ThMn12-type Co12Y by r2SCAN -> plasma energy 4.43 eV, √⟨v_F²⟩ 3.46 ×10⁵ m/s, ρλ 11.8 ×10⁻¹⁶ Ω m², smallest principal plasma frequency 4.37 eV, maximum Drude plasma frequency 4.55 eV, ρλ product along the best axis 11.8 ×10⁻¹⁶ Ω m²
La2CF in R-3m by r2SCAN -> imaginary part of the dielectric constant due to interband transitions at 3 eV 4.6, imaginary part of the dielectric constant due to interband transitions at 5 eV 4.4
Nd6CdSi2S14 in P3 by r2SCAN -> formation energy per atom -1.87 eV per atom
C4H14MoN2S4 in P-1 by HSE06 -> calculated band gap Eg 2.86 eV
AgMg3C4O12 in C2 by r2SCAN -> Ag 4d PDOS per atom integrated over occupied states 9.5, silver 4d band centre (filled states only, valence band top at zero) -2.28 eV, C 2p PDOS per atom integrated over occupied states 1.4, carbon 2p band centre (filled states only, valence band top at zero) -6.27 eV, O 2p PDOS per atom integrated over occupied states 4.9, oxygen 2p band centre (filled states only, valence band top at zero) -3.44 eV
InLiRbF5 in C2/c by r2SCAN shifted to the HSE06 gap -> n (λ = 589 nm, E at 18° to c) 1.41, principal refractive index at 589 nm (42° from a) 1.41, refractive index along the b axis at 589 nm 1.42
Au2CaF8 in I422 by r2SCAN -> r2SCAN Eg w/o SOC 2.54 eV
BiBaBO4 in P21/m by r2SCAN -> effective mass of holes at 11° to the a-axis 1.5 m_e, effective hole mass parallel to b 5.2 m_e, effective hole mass along a direction tilted 11° from the normal to the a–b plane 11 m_e
TaHfGe in Pnma by r2SCAN -> Hf 5d PDOS per atom integrated over occupied states 3.1, occupied Hf 5d band centre relative to EF -2.01 eV, Ta 5d PDOS per atom integrated over occupied states 4.1, occupied Ta 5d band centre relative to EF -1.88 eV, Ge 4s PDOS per atom integrated over occupied states 1.2, occupied Ge 4s band centre relative to EF -9.37 eV
Mg5Zn6 in Cmmm by r2SCAN -> N(EF) 0.25 per eV per atom
Bi2SnIn6 in Amm2 by r2SCAN+rVV10 -> In–Sn nearest-neighbor distance 3.03 Å, In–Bi nearest-neighbor distance 3.07 Å, first-neighbor distance r(In–In) 3.18 Å
C14H12ClCuN2O4 in C2/c by r2SCAN+rVV10 -> absolute value of the nuclear quadrupole coupling constant of copper 93.7 MHz, highest ν_NQR(Cu) 47.0 MHz, Vzz at the Cl nucleus 6.40 ×10²¹ V/m², asymmetry parameter of the electric field gradient at Cl 0.17, absolute value of the nuclear quadrupole coupling constant of chlorine 12.6 MHz, highest ν_NQR(Cl) 6.35 MHz
AuCu2La5 in I4/mcm by r2SCAN -> volume per atom 28.3 Å³ per atom
ordered Hf0.5Zr0.5TaSn in I4mm by r2SCAN -> perceptual lightness L* 76, CIELAB a* (+ red, − green) 2, colour coordinate b* 2, CIE 1976 a,b chroma 3
C4H12N6O3 in P-1 by r2SCAN+rVV10 -> rate of change of the band gap with pressure -135 meV/GPa, calculated dE_g/d ln V 1.92 eV, calculated change in the smallest direct energy gap per unit volumetric strain 1.89 eV, hydrostatic bulk modulus 14.2 GPa
PaBi2Cs2S6 in C2/m by r2SCAN+rVV10 -> density of states effective mass for electrons 2.0 m_e, Nc at 300 K 7.3e+19 per cm³, splitting between the lowest CB and the next like-spin CB 0.12 eV, separation between the spin-up and spin-down conduction band minima 0.03 eV, DOS effective mass m*_DOS (holes) 18 m_e, effective valence band density of states (300 K) 1.9e+21 per cm³
In3Ba12O4 in Im-3 by r2SCAN+rVV10 -> perceptual lightness L* 68, CIELAB a* (+ red, − green) -1, colour coordinate b* 0.00, CIE 1976 a,b chroma 1
SrPd4Au8 in I4/mmm by r2SCAN -> average interband ε₂ between 800 and 2500 nm 38
InPt4La2Si3 in P-4m2 by r2SCAN -> perceptual lightness L* 73, CIELAB a* (+ red, − green) 2, colour coordinate b* 0.00, CIE 1976 a,b chroma 2
Li6CoVC2O14P2 in Pm by r2SCAN+U -> C–O nearest-neighbor distance 1.28 Å, P–O nearest-neighbor distance 1.52 Å, Li–O nearest-neighbor distance 1.87 Å, Co–O nearest-neighbor distance 2.04 Å, V–O nearest-neighbor distance 2.06 Å
ZnPd7Sb2 in I4/mmm by r2SCAN -> bulk modulus B 144 GPa
NiFe4 in Fmmm by r2SCAN -> elastic constant C44 25.8 GPa, elastic constant C55 126 GPa, elastic constant C66 117 GPa
Nb2Se9 in P-1 by r2SCAN+rVV10 -> effective mass of electrons at an angle of 11° to the crystallographic a axis 0.61 m_e, electron effective mass at 12° from the normal to the ac plane 2.4 m_e, electron effective mass in a direction tilted 4 degrees from the perpendicular to the ab plane 5.0 m_e
SnCd2Sc in P4/mmm by r2SCAN -> N_3d(EF) of Sc in states/(eV·Sc atom) 0.71, N_4d(EF) of Cd in states/(eV·Cd atom) 0.006, N_5s(EF) of Sn in states/(eV·Sn atom) 0.016, N_5p(EF) of Sn in states/(eV·Sn atom) 0.15
Ag2PdSr6 in P21/c by r2SCAN -> N_4d(EF) of Sr in states/(eV·Sr atom) 0.63, N_4d(EF) of Pd in states/(eV·Pd atom) 0.045, N_4d(EF) of Ag in states/(eV·Ag atom) 0.019
NaAlAsO4F in C2/c by r2SCAN shifted to the HSE06 gap -> long-wavelength index of refraction 1.63, ion-clamped dielectric constant 2.65, refractive index at 589 nm 1.64, birefringence Δn at long wavelengths 0.026, birefringence at 589 nm 0.027, Abbe's number 68; vs experiment: refractive index 1.673 (durangite, natural mineral), size of the birefringence 0.05 (durangite, single crystal, at 589 nm, approximate)
RhNaCs2H6 in P-3m1 by r2SCAN -> mean Bader atomic volume of cesium 42.4 Å3, mean Bader atomic volume of sodium 10.5 Å3, mean Bader atomic volume of rhodium 18.0 Å3, mean Bader atomic volume of hydrogen 12.7 Å3
Al3GdCaO7 in P21 by r2SCAN shifted to the HSE06 gap -> long-wavelength index of refraction 1.73, ion-clamped dielectric constant 2.98, refractive index at 589 nm 1.74, birefringence Δn at long wavelengths 0.012, birefringence at 589 nm 0.014, Abbe's number 55
Ca3SeS2 in P-3m1 by r2SCAN -> average Bader charge of Ca 1.52 e, average Bader charge of Se -1.49 e, average Bader charge of S -1.53 e
Sn2PdSr2O8 in C2/m by r2SCAN shifted to the HSE06 gap -> long-wavelength index of refraction 2.00, ion-clamped dielectric constant 4.00, refractive index at 589 nm 2.06, birefringence Δn at long wavelengths 0.151, birefringence at 589 nm 0.184, Abbe's number 21
ordered Cd0.5Zn0.5S in Pmc21 by r2SCAN -> energy spacing of the two uppermost valence bands 0.00 eV
GaCs3O3 in C2/m by r2SCAN -> average Bader charge of Cs 0.81 e, average Bader charge of Ga 1.78 e, average Bader charge of O -1.40 e